Simulation summary

With r²SCAN+rVV10, we obtain for bulk cubic perovskite SrVO3 (zero external stress) (remark: not checked against measurements) a lattice constant a of 3.820 Å.
Calculations on B3-type Ga₀.₇₅Sc₀.₂₅N with La at 8.33% cation-site occupancy (fully relaxed, single Ga₃₂Sc₁₂La₄N₄₈ SQS) with PBEsol (remark: not checked against measurements) yield an a of 4.667 Å.
With r²SCAN+rVV10, we obtain for wz-Al₀.₇₅Sc₀.₂₅N:Mg,Hf with 2.08% Mg and 2.08% Hf as percentages of all cation sites (fully relaxed, single Al₃₄Sc₁₂HfMgN₄₈ SQS) (remark: not checked against measurements) an a of 3.235 Å and a unit-cell dimension along the c axis of 5.009 Å.
With PBEsol, we obtain for Ba-substituted perovskite SrTiO₃ (3 Ba on Sr sites per 4 formula units) (lowest arrangement found, (001) film clamped to the lattice of LaNiO3, space group P4mm, pseudocubic axes a ≤ b) (remark: not checked against measurements; for one orientation of the dopants) a lattice constant a of 3.796 Å, a unit cell parameter b of 3.796 Å, a length of lattice vector c of 4.325 Å, a unit-cell volume per formula unit (V/Z) of 62.31 Å³ and an avg. ∠M–X–M (X = anion linking MX₆ octahedra) of 168.3 deg.